When TaW3Si8 (space group I4/mmm) (+2% uniaxial strain along [001]) is calculated with PBE, the density of states N(E) averaged over approximately E_F ± 0.4 eV is 0.238 states/eV per atom, the strain energy is 7.327 meV/atom and the uniaxial tensile stress (negative in compression) is 8.331 GPa.
We ran PW91 on NbTiS4 (space group Pmn21) and found that its density of states N(E) averaged over approximately E_F ± 0.4 eV is 0.460 states/eV per atom.
When molybdenum tantalum niobium oxide (Mo2TaNbO8) (space group Cmm2) is calculated with PBEsol, the density of states N(E) averaged over approximately E_F ± 0.4 eV is 0.404 states/eV per atom.
We ran PBE on tungsten niobium aluminum nitride (WNbAlN3) (space group P-62m) and found that its density of states N(E) averaged over approximately E_F ± 0.4 eV is 0.287 states/eV per atom and its relative energy vs. P-6 ordering is -8.180 meV/atom.
We ran LDA on hafnium titanium silicide (HfTiSi2) (space group Pmc21) and found that its density of states N(E) averaged over approximately E_F ± 0.4 eV is 0.353 states/eV per atom.
When FeSe (iron selenide) (space group Cmme) (biaxial ε_∥ = +1%, (001) plane) is calculated with r2SCAN, the density of states N(E) averaged over approximately E_F ± 0.4 eV is 0.326 states/eV per atom and the largest on-site spin moment is 2.729 μ_B.
When nickel silicide (Ni7Si4) (space group P-6m2) ((0001) in-plane biaxial strain of +3%, no out-of-plane cell relaxation) is calculated with PBEsol, the density of states N(E) averaged over approximately E_F ± 0.4 eV is 0.525 states/eV per atom, the strain energy is 31.04 meV/atom and the average in-plane normal stress (+ tensile, − compressive) is 14.03 GPa.
When Ge5S7Se3 (space group P3m1) is calculated with PBE+D3(BJ), the density of states N(E) averaged over approximately E_F ± 0.4 eV is 0.159 states/eV per atom.
When titanium chromium aluminum carbide (TiCrAlC) (space group P3m1) is calculated with PBE, the density of states N(E) averaged over approximately E_F ± 0.4 eV is 0.623 states/eV per atom.
When Co2Pt5NiSi8 (space group Cm) is calculated with r2SCAN, the density of states N(E) averaged over approximately E_F ± 0.4 eV is 0.240 states/eV per atom.
When TiTaCN (space group Cm) is calculated with PBEsol, the density of states N(E) averaged over approximately E_F ± 0.4 eV is 0.331 states/eV per atom.
We ran vdW-DF-cx on Nd2CuO4-type PdLa2O4 (remark: doubtful) and found that its density of states N(E) averaged over approximately E_F ± 0.4 eV is 0.205 states/eV per atom.
We ran PBE on Co2Si (dicobalt silicide) (space group Fm-3m) (alternating spin-up and spin-down (111) planes) (remark: doubtful) and found that its density of states N(E) averaged over approximately E_F ± 0.4 eV is 1.284 states/eV per atom.
When Co2Pt2SiGe (space group Pm) is calculated with PBE, the density of states N(E) averaged over approximately E_F ± 0.4 eV is 0.656 states/eV per atom, the spin polarization around the Fermi energy is -32.63 % and the largest on-site spin moment is 0.873 μ_B.
When GeSiCSn (space group P3m1) is calculated with rev-vdW-DF2, the density of states N(E) averaged over approximately E_F ± 0.4 eV is 0.172 states/eV per atom.
We ran PBE on Ge11C (space group Cm) and found that its density of states N(E) averaged over approximately E_F ± 0.4 eV is 0.112 states/eV per atom.